B3LYP-D4/C-PCM gives the aqueous cleavage of the Si-N bond of Si(NH2)3-NH2 (a cluster model of silicon nitride) by water (helped by H3PO4) (3 further explicit waters, etchant at 1 mol/L, associative path) (remark: this method missed its lab check; ωB97M-V's Si-N barriers are far below those from measured etch rates) a Gibbs energy rise at 25 °C (between the two points that set ωB97M-V's barrier) of 13.8 kJ/mol.
B3LYP-D4/C-PCM predicts that H3O⁺-mediated Ga–N bond hydrolysis in GaCl2(H2O)–NHGa(OH)2(H2O) (GaN cluster model) in aqueous solution (3 additional explicit water molecules, 1 M etchant, hydrolysis) (remark: this method missed its lab check; the metal has fewer neighbors than in many solids, so may react far more easily than its film; the metal may hold too few waters; ωB97M-V's barriers on metals are below measured ones; forms with a further bridge, which can be much lower, were left out) has a Gibbs energy rise at 25 °C (between the two points that set ωB97M-V's barrier) of 79.1 kJ/mol.
B3LYP-D4/C-PCM gives Ge-H cleavage, GeH2(SiH3)-H cluster for SiGe, water assisted by NH3, aqueous (direct reaction in 1 M etchant without forming an adduct, 3 extra explicit solvent waters) (remark: this method missed its lab check; ωB97M-V's barriers for Ge and SiGe are far above those from measured etch rates) a Gibbs energy rise at 25 °C (between the two points that set ωB97M-V's barrier) of 150.3 kJ/mol.
B3LYP-D4/C-PCM gives water-induced Ti–O bond scission in aqueous Ti(OH)3-OTi(OH)3 (a molecular model of TiO2) (hydrolysis pathway, in pure water, 3 extra water molecules treated explicitly) (remark: this method missed its lab check; the metal has fewer neighbors than in many solids, so may react far more easily than its film; the metal may hold too few waters; ωB97M-V's barriers on metals are below measured ones; forms with a further bridge, which can be much lower, were left out) a Gibbs energy rise at 25 °C (between the two points that set ωB97M-V's barrier) of 33.8 kJ/mol.
B3LYP-D4/C-PCM predicts that F⁻ attack on a Ti(OH)3-OTi(OH)3 cluster representing TiO2 with Ti–O bond rupture in aqueous medium (2 extra explicit H2O, [etchant] = 1 M, incoming ligand coordinates to the metal first) (remark: this method missed its lab check; the metal has fewer neighbors than in many solids, so may react far more easily than its film; the metal may hold too few waters; ωB97M-V's barriers on metals are below measured ones; forms with a further bridge, which can be much lower, were left out) has a Gibbs energy rise at 25 °C (between the two points that set ωB97M-V's barrier) of 44.1 kJ/mol.
B3LYP-D4/C-PCM gives the aqueous oxidation of the Si-Si bond of SiF-Si at a corner of a ten-atom cage cut from silicon and capped with H, as on a (111) face (a cluster model of silicon) by H2O2 with HCl (3 further explicit waters, etchant at 1 mol/L, its parts already together, multistep oxidation) (remark: this method missed its lab check) a Gibbs energy rise at 25 °C (between the two points that set ωB97M-V's barrier) of 96.0 kJ/mol.
B3LYP-D4/C-PCM gives aqueous-phase oxidation of SiH2(OH)-H at the Si-H bond by the HO2⁻ anion (3 extra explicit H2O, [etchant] = 1 M, multistep oxidation pathway) (remark: this method missed its lab check) a Gibbs energy rise at 25 °C (between the two points that set ωB97M-V's barrier) of 60.7 kJ/mol.
B3LYP-D4/C-PCM gives the aqueous cleavage of the Si-O bond of Si(OH)3-OB(OH)2 (a cluster model of borosilicate glass) by H3PO4 with H3O⁺ (3 further explicit waters, etchant at 1 mol/L, its parts already together, associative path) (remark: this method missed its lab check) a Gibbs energy rise at 25 °C (between the two points that set ωB97M-V's barrier) of 57.0 kJ/mol.